Computed values

Formula  Case  Theory  Remark  Intrinsic coercive field from the path's steepest slope (forward) [MV/cm]  Intrinsic coercive field from the path's steepest slope (backward) [MV/cm]
polar o-HfO2 co-doped on the cation sublattice with Si (3.12%) and Ce (3.12%)  zero pressure, single Hf30SiCeO64 SQS realization, uniform (no nucleation or domain walls) switching via Pbcm with through-plane O displacement past the cations  LDA  the same calculation in r2SCAN+rVV10 missed its lab check; real films switch at far lower fields  20.1  18.8
polar orthorhombic (Pca21) Hf0.5Zr0.5O2 with Sr on 3.12% of the cation sites and compensating vacancies on 1.56% of the O sites  (111) film at +1% biaxial strain, one quasi-random Zr16Hf15SrO63 cell, uniform polarization reversal with the polar and spacer layers swapping roles  LDA  the same calculation in r2SCAN+rVV10 missed its lab check; real films switch at far lower fields  9.6  9.5
polar orthorhombic (Pca21) HfO2 with Li on 6.25% of the cation sites and compensating vacancies on 4.69% of the O sites  zero pressure, single Hf30Li2O61 SQS realization, uniform (no nucleation or domain walls) switching via Pbcm with through-plane O displacement past the cations  r2SCAN  the same calculation in r2SCAN+rVV10 missed its lab check; real films switch at far lower fields  24.0  18.2
wurtzite GaN with In on 16.7% of the cation sites  (0001) film at +3% biaxial strain, one quasi-random Ga40In8N48 cell, uniform polarization reversal through the layered hexagonal structure  r2SCAN+rVV10  this method missed its lab check; real films switch at far lower fields  33.1  33.0
wurtzite ZnO with 8.33% Na on the cation sublattice compensated by V_O on 4.17% of O sites  stress-free, single Zn44Na4O46 special quasirandom structure, collective polarization reversal through the hexagonal-BN-like intermediate  r2SCAN+rVV10  this method missed its lab check; real films switch at far lower fields  15.2  15.8
polar orthorhombic (Pca21) HfO2 with Sc on 6.25% of the cation sites and compensating vacancies on 1.56% of the O sites  (001) thin film, in-plane biaxial strain +1%, one Hf30Sc2O63 quasirandom supercell, homogeneous ferroelectric switching along the Pbcm path in which O²⁻ penetrates the cation planes  r2SCAN  the same calculation in r2SCAN+rVV10 missed its lab check; real films switch at far lower fields  18.9  18.8
ZrO2 (orthorhombic, Pca21, polar) with 3.12% of the anions replaced by N and 3.12% by Cl  stress-free Zr32O60N2Cl2 supercell, uniform polarization switching with interchange of the polar and nonpolar layers  PBEsol  the same calculation in r2SCAN+rVV10 missed its lab check; real films switch at far lower fields  10.1  1.4
polar o-Hf0.5Zr0.5O2 co-doped on the cation sublattice with Sc (12.5%) and Mo (6.25%)  zero pressure, single Hf13Zr13Sc4Mo2O64 SQS realization, uniform (no nucleation or domain walls) switching via Pbcm with through-plane O displacement past the cations  r2SCAN+rVV10  this method missed its lab check; real films switch at far lower fields  16.4  16.2